Computed values

monoclinic Bi<sub>5</sub>Cu<sub>2</sub>O<sub>12</sub> (C2/m, no. 12), neutral oxygen vacancy (next to 2 Bi and 2 Cu), pure-element reservoirs, 38-atom supercell by DFT-LDA (remark: doubtful: it includes the strain energy of another functional's geometry) => defect formation energy 0.44 eV